fassinaite (CO6Pb2S2) by r2SCAN meta-GGA → avg. Bader charge (Pb) 1.51 e, avg. Bader charge (C) 2.35 e, avg. Bader charge (S) 1.34 e, avg. Bader charge (O) -1.34 e
triclinic IrSe2Te (P1, No. 1) by r2SCAN meta-GGA → avg. Bader charge (Ir) -0.01 e, avg. Bader charge (Te) 0.36 e, avg. Bader charge (Se) -0.18 e
GdVO4 (P4/nbm) by r2SCAN meta-GGA → avg. Bader charge (Gd) 2.25 e, avg. Bader charge (V) 2.30 e, avg. Bader charge (O) -1.14 e
monoclinic CaMg4O12V3 (Cc, No. 9) by r²SCAN+U → avg. Bader charge (Ca) 1.59 e, avg. Bader charge (Mg) 1.77 e, avg. Bader charge (V) 2.24 e, avg. Bader charge (O) -1.28 e
orthorhombic Au3Sr4Zn (Pmm2, No. 25) by r2SCAN meta-GGA → avg. Bader charge (Sr) 1.32 e, avg. Bader charge (Au) -1.47 e, avg. Bader charge (Zn) -0.87 e
MgIr2Ge2 (P4/nmm) by r2SCAN meta-GGA → avg. Bader charge (Mg) 1.65 e, avg. Bader charge (Ir) -1.23 e, avg. Bader charge (Ge) 0.40 e
NiPdGe2 (P21/m) by r2SCAN meta-GGA → avg. Bader charge (Ni) -0.13 e, avg. Bader charge (Pd) -0.39 e, avg. Bader charge (Ge) 0.26 e
rhombohedral MnNa3Rh3S8 (R-3m, No. 166) by r2SCAN meta-GGA → avg. Bader charge (Na) 0.86 e, avg. Bader charge (Mn) 1.35 e, avg. Bader charge (Rh) 0.65 e, avg. Bader charge (S) -0.73 e